Simulation summary

Sc2In2Al2GaN7 [Cm] by PET-MAD-S 1.6+D3(BJ) (machine-learned potential) (remark: doubtful: the cell and its end members may not have kept one structure) -> ΔE_mix vs. Cm Sc2In2Ga3N7 and Cm Sc2In2Al3N7 2.012 meV per atom